Computed values

## InCrAsO₆ in P4₂nm, tetragonal
r2SCAN+U results
⟨μ_spin(Cr)⟩ including induced moments: 2 Bohr magnetons